1. protolytic elimination of HCl from MoO₂Cl₂ + H₂O₂ to form MoO₂(OOH)Cl in the gas phase: ωB97M-V//ωB97X-D3(BJ) (remark: this method missed its lab check on transition metals' reaction enthalpies) ΔrH(298 K) 10.9 kJ/mol, reaction Gibbs energy ΔrG at 100 °C and 1 bar 16.7 kJ/mol, reaction Gibbs energy ΔrG at 200 °C and 1 bar 18.1 kJ/mol, reaction Gibbs energy ΔrG at 300 °C and 1 bar 19.4 kJ/mol, reaction Gibbs energy ΔrG at 400 °C and 1 bar 20.5 kJ/mol
2. bare Mo(110), MoCl5 adsorbed on a full inhibitor layer of trimethoxy(phenyl)silane (bound by SiPh(OMe)3 → SiC9H13O3* + ½ H2; 1.3 per nm²), 1.54 nm² cell, gas at 10 Pa: transition-state theory on rev-vdW-DF2//r2SCAN+rVV10 (remark: not checked against measurements; with estimated vibrations) log10(equilibrium coverage) of the molecularly adsorbed species at 400 °C, as a fraction of sites and with reactions neglected 0.0